According to RPBE, the point defect P_O in tetragonal ZrO2 (1 out of 16) has a net spin magnetic moment per cell of 1 Bohr magnetons and a highest spin magnetic moment among all atomic sites of 0.401 Bohr magnetons. According to HSE06@PBE, a (001) surface slab of KF (potassium fluoride) (around 14 Å in thickness) has an electron affinity of 0.67 eV.